Calculated properties

1. decomposition SiCl3F* → SiCl3* + F* over MnP-structured RhSi (011), Si termination, axes b < a < c: optB88-vdW//rev-vdW-DF2 (remark: the same calculation in rev-vdW-DF2 missed its lab check; further bonds break past the saddle) Ea from the adsorbed reactant 0.90 eV, energy of the activated complex relative to the reactant in the gas phase 0.37 eV
2. amorphous InGaZnO4 (cooled at 3 K/ps), O atom (bonded to 1 In and 2 Zn; 3.76 Å from the defect) at an O vacancy (charge +2; the missing O was bonded to 1 In, 1 Ga and 2 Zn; nearest metals Zn at 2.1 Å, Zn at 2.3 Å, In at 2.5 Å, Zn at 3.0 Å and Ga at 3.1 Å): r²SCAN (remark: such values missed their lab check; a learned potential made the glass; includes a lasting rearrangement of the glass) ¹⁷O quadrupole coupling constant (C_Q) 3.08 MHz, ηQ 0.22
3. a-Al2O3 with a surface OH coverage of 7.2 per nm², MoCl5 adsorbed on a full inhibitor layer of 1,3-diisopropylimidazol-2-ylidene (bound by IiPr → IiPr*; 0.9 per nm²), supercell area of 1.11 nm²: r2SCAN+rVV10 (remark: not checked against measurements; one patch of a glass that a learned potential made; the slab has a lower form) molecular adsorption energy (negative if bound) -2.08 eV
4. β-Ga2O3 (C2/m), Cu substitutional on Ga, octahedral Ga site, neutral charge state, 2 unpaired electrons, defect concentration 1 × 10²⁰ cm⁻³, directionally averaged: PBEsol (partly with r2SCAN force constants) + T-matrix and Boltzmann transport (remark: the same calculation in r2SCAN missed its lab check; leaves out scattering by the defect's spin or reorientation) κ_lat(200 K) 27.3 W/(m·K), κ_lat(400 K) 11.9 W/(m·K), κ_lat(600 K) 7.72 W/(m·K)
5. pristine W(110), reaction TaCl5 → TaCl4* + Cl* at a full inhibitor layer of (dimethylamino)trimethylsilane (bound by SiMe3(NMe2) → SiC5H14N* + ½ H2; 2.0 per nm²), less one molecule per cell,, supercell area of 1.48 nm²: r2SCAN+rVV10 (remark: not checked against measurements) energy of the transition state with respect to the separated reactants -4.27 eV, surface reaction barrier starting from the adsorbed state 0.88 eV, reaction energy from the separated reactants to the adsorbed products -5.48 eV
6. a-SiO2 with a surface OH coverage of 4.1 per nm², reaction O-H* + Ru(cymene)(chd) → O-Ru(chd)(cymene·H)* (Ru(cymene)(chd) = (1,3-cyclohexadiene)(p-cymene)ruthenium), supercell area of 1.45 nm²: rev-vdW-DF2//r2SCAN+rVV10 (remark: r2SCAN+rVV10 missed its lab check on barriers; a lower path may exist; one patch of a glass that a learned potential made; the reference surface relaxed to a lower form; the slab has a lower form) energy of the transition state with respect to the separated reactants 0.26 eV
7. the second transition state in the aqueous cleavage of the Si-Si bond of Si(SiH3)3-SiH3 (a cluster model of silicon) by water, 3 further explicit waters, in pure water, direct path with no adduct; at this point: 2 H transfers: B3LYP-D4/C-PCM d(Si–Si) for the bond to the leaving group 3.981 angstrom, imaginary frequency magnitude 757 1/cm
8. amorphous Ga-Zn oxide (Ga:Zn = 5:1), O atom (bonded to 3 Ga; 3.26 Å from the defect) at interstitial H (charge -1; as a hydroxyl; nearest metals Ga at 2.5 Å, Ga at 2.6 Å, Ga at 2.6 Å, Ga at 2.7 Å and Ga at 2.8 Å): LAK on r2SCAN geometries (remark: such values missed their lab check; a learned potential made the glass; metals trap two of the electrons, and in HSE06 such forms are almost never as stable as charge +1) ¹⁷O quadrupole coupling constant (C_Q) 4.19 MHz
9. hydroxylated (-111) face of monoclinic-phase HfO2 bearing 2.3 terminal and 2.3 bridging OH groups per square nanometer, Zn atom (bonded to 2 C, and to 2 O of the surface) of intact adsorbed ZnEt2, adsorbate coverage of 0.76 per nm²: HSE06 ΔSCF on r2SCAN+rVV10 geometries (remark: not checked against measurements) core-level Zn 2p3/2 binding-energy shift (relative to Zn bonded to 2 C in gaseous ZnEt2) -2.22 eV
10. isolated system of one neutral yttrium atom and one neutral zirconium atom, lowest electronic state found, unrestricted calculation: scalar-relativistic LDA (remark: unlike r2SCAN's) net number of unpaired electrons at 1.6 Å 1, net number of unpaired electrons at 2.4 Å 1
11. amorphous MgSiO3 network, reaction Si-O + NH3 → Si-NH2 + H-O of one molecule with one Si-O bond, at one 1.56 Å bond picked for a low transition state and for a low product, with the attacked Si bonded to 4 O, and the leaving O to 1 Si and 1 Mg at an angle of 135° to the bond: r2SCAN on r2SCAN+rVV10 geometries (remark: not checked against measurements; a learned potential made the glass; other bonds change too; the search is unsure in glasses with a metal) initial-state energy (molecule next to the bond) referenced to the free gas and the bare glass -0.94 eV
12. gaseous BBr, name: boron monobromide: B2GP-PLYP-D3(BJ)//ωB97X-D3(BJ) vertical ionization potential 9.71 eV, adiabatic ionization potential 9.48 eV
13. Ru(0001)-(2×2) with 0.25 ML of O in hcp sites, N atom (bonded to 3 Si) of intact adsorbed trisilylamine, adsorbate coverage of 0.99 per nm²: r2SCAN ΔSCF on r2SCAN+rVV10 geometries (remark: its lab check passed, but had no case like this; at best metastable, as a reacted form is lower) N 1s core-level binding energy relative to EF (calibrated against one experimental peak) 397.94 eV
14. Si32C16O48H32 supercell representing OSG (SiCOH) with one CH2 bridge per three oxygen bridges, reaction Si-C + HF → Si-F + H-C of one molecule with one Si-C bond, a single typical 1.85 Å bond between the attacked Si (bound to 2 O, 2 C) and the leaving C (bound to 2 H, 2 Si, angles to the bond 105°, 109°, 118°): rev-vdW-DF2 on r2SCAN+rVV10 geometries (remark: the same calculation in r2SCAN+rVV10 missed its lab check on reaction energies; the glass is a bond-switching model) ΔE_rxn (vs. free molecule + empty glass, negative = favourable) -0.63 eV
15. As in place of N at the 180° domain wall on (10-10) in wurtzite AlN, the zigzag inversion boundary IDB*, charge 0, one defect per 185 Å² of wall: r2SCAN+rVV10 (remark: not checked against measurements; a deeper place may be missing) Eb to the domain wall (positive if attractive) 0.051 eV
16. Pbcn-phase Hf0.5Zr0.5O2 supercell with substitutional doping of 6.25 Nb per 100 cations and 3.12 N per 100 anions, 0 GPa, Hf15Zr15Nb2O62N2 quasirandom supercell, single configuration: HSE06 on r2SCAN+rVV10 geometries (remark: not checked against measurements) relative energy with respect to the ferroelectric Pca2_1 phase 7.8 meV per formula unit